Calculations on Bi2GeO5 in Cmc21 (-3.6% axial strain along [010] at fixed cross-section) with HSE yield a theoretical smallest direct gap of 3.975 eV. In the lab, Bi2GeO5 (orthorhombic, Cmc21) shows an optical gap of 3.35 eV (powder, nanostructure, from absorption edge near 370 nm, nanosheet microflowers, UV-vis diffuse reflectance).

With r²SCAN, we obtain for Ti4O5 in I4/m (-2% isotropic strain within the (001) plane) a mean in-plane stress, positive in tension of -11.19 GPa.

With r²SCAN+rVV10, we obtain for Pd2CuAl in P4/mmm a density of states within about 0.2 eV of the Fermi level of 0.184 states/eV per atom and a mean Fermi velocity of 7.139 10⁵ m/s.

Calculations on CaBiSeS in R3m with MS2 yield a density of states within about 0.2 eV of the Fermi level of 0.580 states/eV per atom and a mean Fermi velocity of 3.914 10⁵ m/s.

Calculations on MoZrN2 in P-6m2 with MACE-MPA-0 (machine-learned potential) (remark: doubtful: it relaxed to a cell whose proportions differ from the given one's by over 8%) yield a shear modulus (Hill average) of 88.76 GPa, a Young's modulus (Hill average) of 235.0 GPa, an elastic constant C11 of 383.1 GPa, an elastic constant C12 of 214.6 GPa, an elastic constant C13 of 170.6 GPa and an elastic constant C33 of 228.3 GPa.

Calculations on MnNi5Cu2 in I4/mmm with GGA-PBEsol yield a density of states within about 0.2 eV of the Fermi level of 1.121 states/eV per atom, a spin polarisation near the Fermi level of -7.23 % and a largest spin moment on one atom of 2.994 μB.

With HSE, we obtain for MgMnPd2 in R-3m a magnetic moment of 0.00 μB/atom.

With HSE, we obtain for MgPtNiIn in F-43m (pressurized to 6 GPa) a theoretical band gap of 0.00 eV.

With GFN1-xTB (tight binding), we obtain for Ga4BPAs4 in Imm2 a lowest optical phonon at the zone centre (negative if imaginary) of 43.94 cm⁻¹.

Calculations on MnBPb in P21/m (↑↓↑↓ spin order) with r²SCAN yield a magnetic moment of 0.00 μB/atom.

With MACE-MPA-0 (machine-learned potential), we obtain for Mn5CuGe2 in Amm2 a volume of 12.5 Å³/atom.

Calculations on NaHg2GaS4 in I-42m (+2.25% isotropic strain within the (001) plane) with GGA-PBEsol yield a theoretical smallest direct gap of 0.606 eV.

With PET-OMat-S+D3(BJ) (machine-learned potential), we obtain for Ga5Al3TeSe7 in P3m1 an elastic constant C44 of 6.84 GPa and a Poisson's ratio (Hill average) of 0.274.

Calculations on ScIn2Ga2N5 in Immm with r²SCAN yield a lattice constant a of 3.142 Å, a lattice constant b of 4.540 Å, a lattice constant c of 15.69 Å, a density of 7.186 g/cm³ and a mean distance to the nearest neighbour of 2.184 Å.

Calculations on SrY2S3 in P-3m1 (P-3m1 configuration, 33% heteroatomic pairs) with r²SCAN yield a volume of 22.9 Å³/atom.

With r²SCAN, we obtain for Ta3Mn8Cd in P3m1 (remark: doubtful) a magnetic moment of 0.64 μB/atom.